* LaAuIn6 (P4/mmm): r2SCAN real part ε_1 of the complex permittivity for 633 nm light -6.4, imaginary permittivity ε″ at 633 nm 30
* Sr2Pd3AuAs4 (P-4m2): r2SCAN real part ε_1 of the complex permittivity for 633 nm light -5.4, imaginary permittivity ε″ at 633 nm 8.5
* ordered InSb0.75As0.25 (P-43m): r2SCAN+rVV10 real part ε_1 of the complex permittivity for 633 nm light 13, imaginary permittivity ε″ at 633 nm 11
* IrZn2Al (I4/mmm): r2SCAN real part ε_1 of the complex permittivity for 633 nm light 7.8, imaginary permittivity ε″ at 633 nm 13
* Sc5Ru4Zn (P4/mmm): r2SCAN real part ε_1 of the complex permittivity for 633 nm light 5.0, imaginary permittivity ε″ at 633 nm 11
* LaNi2SbAs (P4/nmm): r2SCAN real part ε_1 of the complex permittivity for 633 nm light 2.7, imaginary permittivity ε″ at 633 nm 16
* Pd6AlSn2 (P-62m): r2SCAN real part ε_1 of the complex permittivity for 633 nm light 5.7, imaginary permittivity ε″ at 633 nm 21
* Ti2RhIr (Fm-3m): r2SCAN real part ε_1 of the complex permittivity for 633 nm light 7.9, imaginary permittivity ε″ at 633 nm 12